Crystal & Space group & Method & net magnetic moment μ [μ_B/atom] \\
\hline
Mg2ZnTe3 & Cmc21, No. 36 & r2SCAN+rVV10 & 0.00 \\
TaVC & P3m1 & DFT-PBEsol & 0.00 \\
Sr5Cu2O8 & I4/mmm & DFT (r2SCAN) & 0.00 \\
PbSnO4 & I-4m2, No. 119 & DFT (r2SCAN) & 0.00 \\
Zr2FeCo3 & R-3m, No. 166 & revTPSS & 0.52 \\
Zr5Sb4 & P63/mcm, No. 193 & DFT (r2SCAN) & 0.00 \\
tetragonal barium peroxide & I4/mmm, No. 139 & DFT (r2SCAN) & 0.00 \\
LiSr2Nb3O10 & I-4m2, No. 119 & hybrid DFT (HSE06) & 0.00 \\